Calculated properties

| formula | space group | system | functional | calculated bandgap [eV] |
|---|---|---|---|---|
| rhombohedral MgHg₃S₄ | R3m | biaxially strained by +2.4% in the (0001) plane, cell otherwise fixed | GW (G₀W₀@r2SCAN) | 0.64 |
| monoclinic Y₄H₁₁F | Cm | - | HSE06 | 0.89 |
| Ag2ZnSiO4 | Pc | +1.5% biaxial strain in the (010) plane, other dimensions held | PBEsol | 0.53 |
| BaHgPb | P63/mmc | - | SG4 | 0.00 |
| monoclinic WNb₃S₇Te | Pm | - | rev-vdW-DF2 | 0.00 |
| orthorhombic cadmium tellurate | Pmn2₁ | - | PBE0@PBE | 3.55 |
| monoclinic Ba₂Li₄Sn₂SeS₅Te₂ | Cm | - | HSE06 | 2.60 |
| tetragonal barium squarate | I4₁/amd | - | HSE06 | 5.67 |